1. LiZr4N4Cl4 in R-3m, +1.5% biaxial strain in the (0001) plane: LDA density of states within about 0.4 eV of the Fermi level 0.151 states/eV per atom